Simulation summary

PBEsol predicts that a 5-atom Ti cluster on α-cristobalite SiO2(101) with 4.9 F per nm² (lowest form found, unreacted with the surface) (remark: the same calculation in r2SCAN+rVV10 missed its lab check; rests on an intact structure that is metastable against reacting with the surface; a cluster changed between flat and heaped in this method; its magnetic state differs between methods; the flat form isn't level) has an energy gain per atom on clustering of isolated adatoms (positive if clustering is favorable) of 3.35 eV, an energy per metal atom referenced to the bulk phase of the metal of 2.24 eV, an energy released per atom on forming the adsorbed cluster from free gas-phase atoms (positive if exothermic) of 3.58 eV and an energy to split into supported clusters of 3 and 2 atoms of 3.52 eV. PBEsol predicts that Ir_3 on clean Ge(100)-p(2×2) with buckled dimers (lowest-energy structure found, surface reactions included) (remark: the same calculation in r2SCAN+rVV10 missed its lab check; may include a change of the surface itself; an atom lies within the surface; it reacts with the surface, and a lower structure may well be missing) has an energy gain per atom on clustering of isolated adatoms (positive if clustering is favorable) of 1.68 eV, an energy per metal atom referenced to the bulk phase of the metal of 0.16 eV and an energy released per atom on forming the adsorbed cluster from free gas-phase atoms (positive if exothermic) of 8.22 eV. rev-vdW-DF2 gives a 3-atom Pt cluster on monolayer MoS2 (lowest form found, unreacted with the surface) (remark: the same calculation in r2SCAN+rVV10 missed its lab check) an energy gain per atom on clustering of isolated adatoms (positive if clustering is favorable) of 0.54 eV, a detachment energy of one atom to an isolated adatom of 1.31 eV and an energy per metal atom referenced to the bulk phase of the metal of 2.29 eV. RPBE gives Cu_4 adsorbed on F-for-N substituted TiN(111) (the next N layer fully replaced by F) (most favorable adsorption geometry found, cluster unreacted with the surface) (remark: the same calculation in r2SCAN+rVV10 missed its lab check; an idealized termination) an energy gain per atom on clustering of isolated adatoms (positive if clustering is favorable) of 1.41 eV, a detachment energy of one atom to an isolated adatom of 2.05 eV, an energy per metal atom referenced to the bulk phase of the metal of 1.62 eV, an energy released per atom on forming the adsorbed cluster from free gas-phase atoms (positive if exothermic) of 1.42 eV and an energy to split into supported clusters of 2 and 2 atoms of 1.51 eV.